{"compound": "α-Mg", "system": "uniaxial ε_[11-20] = +2.25%, ε⊥ = 0", "method": "PBE", "density of states within about 0.2 eV of the Fermi energy [states/eV per atom]": 0.434}